bcc Fe (space group Im-3m) (+2.4% uniaxial strain along [001], other dimensions held) was studied in DFT-PBEsol, where its density of states N(E) averaged over approximately EF ± 0.2 eV equals 0.965 states/eV per atom, its average Fermi velocity equals 4.044 10⁵ m/s, its near-EF spin polarization equals 45.50 % and its highest spin magnetic moment among all atomic sites equals 2.114 Bohr magnetons. In the lab, unstrained Fe (Im-3m) shows an ordered moment of 2.2 μB (for Fe, polarized neutron diffraction).
monoclinic ordered Ti₀.₅Zr₀.₅Te₂ (space group P2/m) (under uniaxial strain of -1.2% in the [010] direction) was studied in rev-vdW-DF2 (remark: doubtful), where its density of states N(E) averaged over approximately EF ± 0.2 eV equals 0.379 states/eV per atom.
Mg2AgLi (space group Fm-3m) (at 8 GPa) was studied in DFT (LDA), where its density of states N(E) averaged over approximately EF ± 0.2 eV equals 0.311 states/eV per atom and its average Fermi velocity equals 10.53 10⁵ m/s.
monoclinic Sn₄Pd₃Au (space group C2/m) was studied in revTPSS, where its density of states N(E) averaged over approximately EF ± 0.2 eV equals 0.443 states/eV per atom.
WReS2Se2 (space group R3m) was studied in PBE+D3(BJ), where its density of states N(E) averaged over approximately EF ± 0.2 eV equals 0.528 states/eV per atom.
Within AM05, tetragonal NbBiSr₂O₆ (space group P4/mmm) is found to have a density of states N(E) averaged over approximately EF ± 0.2 eV of 0.126 states/eV per atom.
Within r2SCAN+rVV10, hexagonal MoZrN₂ (space group P6̄m2) (-0.75% (0001) biaxial strain) is found to have a density of states N(E) averaged over approximately EF ± 0.2 eV of 0.217 states/eV per atom.
Within PBE+D3(BJ), MoVS2Te2 (space group P3m1) (+1.5% uniaxial strain along [1-100], other dimensions held) is found to have a density of states N(E) averaged over approximately EF ± 0.2 eV of 0.302 states/eV per atom, a near-EF spin polarization of -58.01 %, a highest spin magnetic moment among all atomic sites of 0.601 Bohr magnetons, a total energy per atom referenced to zero strain of 2.263 meV atom⁻¹ and a uniaxial stress σ (positive in tension) of 2.246 GPa.
orthorhombic ordered Hf₀.₄Zr₀.₂Ti₀.₄N (space group Imm2) (+1% (001) biaxial strain) was studied in DFT-PBEsol, where its density of states N(E) averaged over approximately EF ± 0.2 eV equals 0.360 states/eV per atom, its total energy per atom referenced to zero strain equals 3.580 meV atom⁻¹ and its mean in-plane normal stress in the tension-positive convention equals 5.253 GPa.
Within revPBE, tetragonal NaAgO (space group P4/mmm) (remark: doubtful) is found to have a density of states N(E) averaged over approximately EF ± 0.2 eV of 0.081 states/eV per atom.
Within DFT-PBEsol, trigonal NiCo₂Ir (space group P3m1) is found to have a density of states N(E) averaged over approximately EF ± 0.2 eV of 1.326 states/eV per atom, a near-EF spin polarization of -20.06 % and a highest spin magnetic moment among all atomic sites of 1.771 Bohr magnetons.
Within RPBE, rhombohedral SnAu₅ (space group R32) (under uniaxial strain of -2% in the [112̄0] direction) is found to have a density of states N(E) averaged over approximately EF ± 0.2 eV of 0.276 states/eV per atom.
Within DFT-PBEsol, rhombohedral TiCrCN (space group R3m) (+2% biaxial strain in (0001), no Poisson relaxation) (remark: not the ground state) is found to have a density of states N(E) averaged over approximately EF ± 0.2 eV of 0.666 states/eV per atom, an average Fermi velocity of 2.698 10⁵ m/s, a near-EF spin polarization of 43.32 %, a highest spin magnetic moment among all atomic sites of 1.925 Bohr magnetons, a total energy per atom referenced to zero strain of 11.53 meV atom⁻¹ and a mean in-plane normal stress in the tension-positive convention of 10.88 GPa.
Within vdW-DF-cx, hexagonal zinc germanium nitride (space group P6̄m2) (pressure: 1.5 GPa) is found to have a density of states N(E) averaged over approximately EF ± 0.2 eV of 0.379 states/eV per atom.
cubic zirconium nitride was studied in TPSS, where its density of states N(E) averaged over approximately EF ± 0.2 eV equals 0.336 states/eV per atom and its average Fermi velocity equals 10.13 10⁵ m/s.
MnP-type FeAs (space group Pnma) (+1.6% biaxial strain in the (001) plane) was studied in DFT (LDA) (remark: doubtful), where its density of states N(E) averaged over approximately EF ± 0.2 eV equals 0.351 states/eV per atom.